Calculated properties

We ran a learned potential, on a structure that the potential relaxed and DFT didn't on hexagonal ZnPdBa (P63/mmc) and found that its mean atomic volume of the structure optimised with a machine-learned potential and not with DFT is 25.92 Å^3/atom, its MLFF formation energy E_form of the MLFF-optimised structure without DFT re-optimisation is -0.537 eV/atom and its MLIP energy above competing phases (MLIP-relaxed structure, no DFT relaxation) is -16 meV per atom. When monoclinic GaIrBa2 (P21/m) is calculated with a learned potential, on a structure that the potential relaxed and DFT didn't, the mean atomic volume of the structure optimised with a machine-learned potential and not with DFT is 31.18 Å^3/atom, the MLFF formation energy E_form of the MLFF-optimised structure without DFT re-optimisation is -0.319 eV/atom and the MLIP energy above competing phases (MLIP-relaxed structure, no DFT relaxation) is 60 meV per atom.